formula & symmetry & theory & remark & ΔE_mix vs. P3m1 Co4Ag5Sn3 and P3m1 Pd4Ag5Sn3 [meV per atom] \\
\hline
trigonal Co2Pd2Ag5Sn3 & P3m1, no. 156 & DFT (PBEsol) & doubtful: the cell and its end members may not have kept one structure & 8.945 \\